Computed values

compound; symmetry; case; functional; remark; result
α-Al2O3; R-3c; Ta on Al's site, charge 0, spin 1, about C3 symmetry, nucleus: Al with 6 O at 1.84 to 1.98 Å, 3.57 Å from the atom with the most spin, mean of 3 alike; r2SCAN on HSE06 geometries; the sign means little, as η is near 1; aluminum-27 nuclear quadrupole coupling eQV_zz/h 2.27 MHz
cubic ZnS; -; substitutional tin on the zinc site, global-minimum configuration found for each charge state; hybrid DFT (HSE06); not checked against measurements; elastic dipole P at charge +1, Fermi level at the valence band maximum, with P_ij = P δ_ij (positive for expansion of the host) 8.8 eV
antipolar orthorhombic Pbca HfO2 with a gadolinium cation fraction of 6.25% and a compensating oxygen-vacancy concentration of 1.56% of O sites; -; in-plane lattice fixed to the polar phase's (111) plane at -3% biaxial strain, most stable orientation of this phase, one Hf30Gd2O63 special quasirandom structure; r2SCAN+rVV10; not checked against measurements; total energy relative to the ferroelectric orthorhombic (Pca2_1) film -17.0 meV per formula unit
M-phase (P21/c) Hf0.5Zr0.5O2 (001) film with 6 layers of metal ions and vacuum on both sides; -; Hf/Zr alternating planes, 2×1 cell, bare surfaces, 2 In_Hf and 1 V_O per 53 Å² cell, dopants in the central layers; PBEsol on r2SCAN+rVV10 geometries; "not checked against measurements; its sign can depend on which middle layer the dopants took"; vacuum-level offset relative to its undoped value (high-E_vac face minus low-E_vac face, labelled prior to doping) -0.29 eV
interstitial N2 molecule in InGaZnO4 (amorphous, low density, 5.24 g/cm³); -; average over sites adjacent to voids; HISS; "a learned potential made the glass; not checked against measurements; a lower hop is often missed; one hop doesn't show how mobile it is; the sites that gave a value needn't be typical"; smallest site-to-site hopping barrier of N2 (one hop, charge 0) 1.87 eV
gallium zinc oxide (amorphous, 2 Ga per 1 Zn); -; "O atom (bonded to 3 Ga; 3.11 Å from the defect) at an O vacancy (charge +2; the missing O was bonded to 2 Ga and 1 Zn; nearest metals Zn at 2.4 Å, Ga at 2.5 Å, Ga at 2.8 Å, Ga at 2.9 Å and Zn at 3.3 Å)"; HSE06 on r2SCAN geometries; "such values missed their lab check; a learned potential made the glass; the sign means little, as η is near 1"; NQCC C_Q for ¹⁷O 4.29 MHz
hydroxylated monoclinic HfO2(-111) with terminal and bridging OH densities of 2.3 and 2.3 nm⁻² respectively; -; band of the Mo-O stretch of O bonded to Mo (one mode per cell) at the reacting site after the step O-H* + O-MoO2Cl* → (O)2MoO2* + HCl (earlier: MoO2Cl2 binds at O-H and loses Cl as HCl), in-plane cell area of 1.3 nm²; rev-vdW-DF2; "such values missed their lab check in r2SCAN+rVV10; other bonds also changed, which the equation doesn't show; the product may have lower forms"; harmonic frequency ω 983 cm⁻¹
adsorbate-free Mo(110); -; "surface Mo atom (bonded to H and 10 Mo, and to Si of the adsorbate; level with the adsorbate-free surface's top heavy atom; one of 2 alike) beside reacted SiH2(NHtBu)2 (split into C8H21N2Si (on Mo) and H (on Mo)), adsorption density 0.65 nm⁻²"; RPBE ΔSCF on r2SCAN+rVV10 geometries; "its lab check passed, but had no case like this; other products may be lower"; "BE(Mo 3d5/2) relative to the Fermi edge with single-line experimental calibration 227.53 eV; Mo 3d5/2 relative binding energy (substrate line set to zero) -0.37 eV"
reaction in which OH⁻, accompanied by N(CH3)4⁺, splits the Si–N bond of the silicon nitride model fragment Si(NH2)F2-N(SiH3)2 in an aqueous medium; -; 3 more waters included explicitly, 1 mol dm⁻³ etchant with its components already associated, proceeds associatively; PBE0-D3(BJ)/SMD//B3LYP-D4; "this method missed its lab check; ωB97M-V's Si-N barriers are far below those from measured etch rates"; "Gibbs free energy barrier at 25 °C (largest rise from the reactants or any preceding minimum) 66.4 kJ mol⁻¹; log10 of the Eyring rate constant per bond (s⁻¹) at 25 °C and 1 M preassociated etchant 1.2"
hydroxylated (001) surface of monoclinic ZrO2 with 7.5 bridging OH groups per nm²; -; "band of the bend of OH bonded to Mo and two Zr (mixed with the bend of OH bonded to two Zr; the higher in wavenumber of 2 such; one mode per cell) at the reacting site after the step O-H* + MoO2Cl2 → O-MoO2Cl* + HCl, in-plane cell area of 1.1 nm²"; r2SCAN+rVV10; "not checked against measurements; the product may have lower forms"; IR band intensity per simulation cell (electric field along the surface normal) 41 km/mol
diamond cubic Si; Fd-3m; Au on Si's site next to interstitial vanadium (V, which isn't a vacancy), net spin 1 μB at charge +1 and 2 μB at charge 0; HISS; "may be a broken-symmetry spin state; such values missed their lab check"; "vertical luminescence energy for conduction-band electron capture, initial defect charge +1 0.88 eV; Franck-Condon photoionization energy for electron release from charge 0 1.13 eV; vertical optical emission energy, defect to valence band, charge 0 before capture 0.29 eV; Franck-Condon photoionization energy for hole release from charge +1 0.54 eV"
amorphous In-Ga-Zn oxide (In:Ga:Zn = 1:1:4); -; "O atom (bonded to 1 In, 1 Ga and 1 Zn; 3.00 Å from the defect) at an O vacancy holding one H (charge +1; as H on metal; the missing O was bonded to 1 In, 1 Ga and 2 Zn; nearest metals Ga at 1.8 Å, Zn at 2.0 Å, In at 2.5 Å, Zn at 2.6 Å and Ga at 3.2 Å)"; LAK on r2SCAN geometries; "such values missed their lab check; a learned potential made the glass; the sign means little, as η is near 1"; NQCC C_Q for ¹⁷O 4.22 MHz
Ru substituting for Ti at the coincidence interface of C54 TiSi2(001) with Ti-terminated TiN(111); -; one solute atom per 1.38 nm², matched at 7:19 surface cells, rotated by 4.2°, TiN strained by -3.1% and -3.6%, with a the shortest axis and c the longest; DFT (r2SCAN); "not checked against measurements; an idealized interface, with no sites tried inside the TiN; may not be fully relaxed; the host has moments that may be an artifact; the interface was relaxed in a higher electronic state"; E_seg at the most stable segregation site, relative to a substitutional site in bulk TiSi2 (negative if bound) -1.13 eV
Zr(CH3C(CH2)CH3)Br3* → ZrBr3* + CH3C(CH2)CH3* on the Al-terminated D0_23-ZrAl3(110) surface; -; -; harmonic transition-state theory on optB88-vdW//rev-vdW-DF2; "the same calculation in rev-vdW-DF2 missed its lab check on barriers; close to its periodic image, so may depend on the cell's size"; "lg(k_fwd/s⁻¹) at 200 °C 2.0; lg(k_fwd/s⁻¹) at 300 °C 4.0; lg(k_fwd/s⁻¹) at 400 °C 5.5; base-10 logarithm of the per-site reverse rate constant in s⁻¹ at 300 °C and unit coverages 6.7"
α-cristobalite SiO2(101) at a hydroxyl coverage of 4.9 nm⁻² (one OH per silanol Si); -; "reaction Zn-O-H* + SiCl4 → Zn-O-SiCl3* + HCl (next cycle's ligand exchange; following O-H* + ZnMe2 → O-ZnMe* + CH4 and then O-ZnMe* + H2O → O-Zn(OH)* + CH4; the grafted Zn is bonded to one O and one OH of the surface), in-plane supercell area of 1.63 nm²"; r2SCAN+rVV10; other bonds change too; "zero-point correction to the activation barrier (from an intermediate) -0.01 eV; ΔZPE (separated reactants → transition state) 0.02 eV; zero-point contribution to the reaction energy, with reactants and products each at infinite separation -0.11 eV"
a shorted capacitor of wurtzite AlN (0001) between Ru(0001) electrodes; -; 8 cation planes thick, hcp Ru strained to fit the film, abrupt single-domain model, with 2/3 N added for each outermost cation at its top interface; RPBE on r2SCAN+rVV10 geometries; not checked against measurements; "up-minus-down polarization difference in n-type SBH, averaged over both electrodes 0.54 eV; up-polarity energy with respect to down polarity -1.36 J/m²"
F interstitial in amorphous In-Ga-O (In:Ga = 3:1); -; site where it relaxes to a fluoride ion in the -1 charge state, F coordinated to Ga (1.98 Å) and In (2.24 Å), Fermi level at the CBM, relative to ½F2; DD-PBE0; "a learned potential made the glass; not checked against measurements; one site in one model; includes a lasting rearrangement of the glass"; formation energy in charge state -1 -2.95 eV
SiO2/Si(001) (model 3); -; Si dangling bond (backed by three Si, a centre of the Pb family) near the interface, 0.9 Å into the Si from interface 1, total charge 0, reaction: Si• + H2 → Si-H + H; RPBE; "one path at one site in one model; the same calculation in HSE06 missed its lab check"; ΔE(∞), reactants and products each at infinite separation 1.31 eV
wurtzite AlN; -; substitutional carbon on the nitrogen site, charge state +5, C relaxed off-center, resembling an interstitial–vacancy pair; DFT (PBEsol); -; "C self-force constant along the softest principal axis 3.1 eV/Å²; intermediate principal on-site spring constant k_mid of carbon 6.2 eV/Å²; on-site force constant of C along the stiffest direction 86.1 eV/Å²"
BAs (F-43m) with Ge on 1.56% of the As sites (5.7×10²⁰ cm⁻³); -; periodic array of neutral dopants, at the undoped r2SCAN lattice, no spin-orbit coupling; LAK on r2SCAN geometries; the same calculation in HSE06 missed its lab check; calculated doping-induced band gap change between the host-like band edges -0.056 eV
p(2×2)-O/Ir(111) (0.25 ML, fcc hollow); -; "surface Ir atom (bonded to 9 Ir, and to F of the adsorbate; 1.2 Å below the adsorbate-free surface's top heavy atom; one of 2 alike) beside intact adsorbed TiF4, adsorption density 0.98 nm⁻²"; r2SCAN on r2SCAN+rVV10 geometries; "partly dissociated, with a bond stretched by over 18%; a bond of the surface opens"; "ground-state partial charge on Ir from Bader analysis 0.23 e; Bader charge on core-ionised Ir, counting the hole's positive charge 0.05 e; highest minus lowest initial-state Ir 4f7/2 core-level shift (CLS) among like atoms 0.18 eV"
the gas-phase protolysis Mo(N(CH3)2)4 + N2H4 → Mo(N(CH3)2)3(NH2NH) + HN(CH3)2; -; -; ωB97M-V//ωB97X-D3(BJ); this method missed its lab check on activation energies; ΔH‡(298 K) relative to separated reactants on the singlet surface 40.5 kJ mol⁻¹
SiF3CH3* fragmentation step giving CH3* + SiF3* on an Pt(111) slab; -; -; rev-vdW-DF2; this method missed its lab check; "forward barrier E_a,fwd, referenced to the adsorbed reactant 1.22 eV; apparent activation barrier, referenced to the gas-phase reactant 0.91 eV"
4H-SiC; -; magnesium-oxygen pair (Mg_Si–O_C), 4H polytype, charge +1, spin 1/2, on the hexagonal site of C and the quasi-cubic site of Si, about C1 symmetry, nucleus: Si with 4 C at 1.85 to 1.89 Å, 1.85 Å from the atom with the most spin, the higher in isotropic coupling's size of 2 such; PBEsol on HSE06 geometries; the isotropic part lacks core polarization; "isotropic HFCC of ²⁹Si 15.3 MHz; anisotropic ²⁹Si hyperfine constant b (A∥ = a + 2b) -0.72 MHz"
bare Cu(100) substrate; -; ordered monolayer of the phosphonic acid C6H2F5O3P (R-PO(OH)2 → RPO3H* + ½ H2, R = pentafluorophenyl); r2SCAN+rVV10 on rev-vdW-DF2 geometries; this kind of calculation missed its lab check; grafting density σ with minimum energy per molecule (σ = 2.63, 3.16 or 3.94) 3.94 molecules/nm²
amorphous Ga2O3; -; O atom (bonded to 3 Ga at 1.85 to 1.90 Å), sample 8, generated by quenching, no defect introduced; HSE06 on r2SCAN geometries; "such values missed their lab check; a learned potential made the glass"; NQCC C_Q for ¹⁷O 6.24 MHz
oxygen vacancy with 2 incorporated hydrogen atoms near the interface of amorphous SiO2 on amorphous InGaZnO4; -; at a depth of 2.2 Å in amorphous InGaZnO4 from interface 2; hybrid DFT (HSE06); "one site in one model; one charge is only metastable; the glass itself may hold the carrier; the passivant doesn't stay bonded at the defect; a nearby site is lower; a lower state of another sort isn't counted; includes a wider rearrangement of the stack; an unsure charge correction; this method missed its lab check"; "E(+4/+3) − E_V, with E_V of amorphous InGaZnO4 3.55 eV; E(+4/+2) − E_V, with E_V of amorphous InGaZnO4 2.77 eV"
grain-boundary diffusion of interstitial N along the Σ3 (111)[1-10] STGB of CsCl-type IrAl; -; -; DFT (PBEsol); not checked against measurements; migration barrier in the easiest direction minus the bulk's, plus the segregation energy -1.89 eV
NbN; P-6m2; In on N's site; PBEsol on r2SCAN geometries; not checked against measurements; solution energy of In relative to bulk In and N2 12.28 eV
the reaction Rh(CO)* → Rh* + CO* on Rh(100); -; -; optB88-vdW//rev-vdW-DF2; this method puts whole depositions too far uphill; Δ_rE for separately adsorbed species -0.16 eV
reaction Hf(cyclo[CCHCHCHCH])(Cp)* → Hf(Cp)* + cyclo[CCHCHCHCH]* on Hf/N-terminated HfN(100); -; -; rev-vdW-DF2; this method puts whole depositions too far uphill; Δ_rE for separately adsorbed species 1.20 eV
gas-phase dissociation GaCpCl2 → GaCl2 + Cp; -; -; CCSD(T)//ωB97X-D3(BJ); not checked against measurements; BDE at 0 K 2.73 eV